DFT results

crystal	space group	case	method	remark	formation energy per atom [eV per atom]
Sc2LiCuO4	R-3m, No. 166	1 + 1 superlattice	DFT-PBEsol	-	-2.7
TaPtGa	F-43m, No. 216	-	MS2	-	-0.6
Mg4La	I4/m, No. 87	-	DFT-HSE06	doubtful: it includes the strain energy of another functional's geometry	-0.1
BeHgGeTe4	I-4, No. 82	-	DFT-r2SCAN	-	-0.2